First-principles data

Within r²SCAN, Ruddlesden–Popper Ti$_{3}$La$_{2}$K$_{2}$O$_{10}$ is found to have a Ti–O nearest-neighbor distance of 1.74 angstrom, a La–O nearest-neighbor distance of 2.55 angstrom and a K–O nearest-neighbor distance of 2.75 angstrom.
Within r²SCAN, tetragonal GaLaSrO$_{4}$ (space group I4mm) is found to have a Ga–O nearest-neighbor distance of 1.93 angstrom, a La–O nearest-neighbor distance of 2.39 angstrom and a Sr–O nearest-neighbor distance of 2.43 angstrom.
Within r²SCAN, orthorhombic Pt$_{3}$CdO$_{6}$ (space group Cmmm) is found to have a Pt–O nearest-neighbor distance of 1.99 angstrom and a Cd–O nearest-neighbor distance of 2.30 angstrom.
orthorhombic CdSeO$_{3}$ (space group Pnma) was studied in r²SCAN, where its Se–O nearest-neighbor distance equals 1.71 angstrom and its Cd–O nearest-neighbor distance equals 2.28 angstrom.
KFeSe2 (space group C2/c) was studied in r2SCAN+rVV10, where its Fe–Se nearest-neighbor distance equals 2.35 angstrom and its K–Se nearest-neighbor distance equals 3.37 angstrom.
stibiocolumbite (NbSbO$_{4}$) was studied in r²SCAN, where its Nb–O nearest-neighbor distance equals 1.84 angstrom and its Sb–O nearest-neighbor distance equals 2.02 angstrom.
Within r²SCAN, hexagonal Ti$_{4}$ZnN$_{3}$ (space group P6$_{3}$/mmc) is found to have a Ti–N nearest-neighbor distance of 2.06 angstrom and a Zn–Ti nearest-neighbor distance of 2.80 angstrom.
Within r2SCAN+rVV10, rhombohedral Bi$_{2}$Te$_{2}$S (space group R3m) is found to have a Bi–S nearest-neighbor distance of 2.79 angstrom and a Bi–Te nearest-neighbor distance of 3.03 angstrom.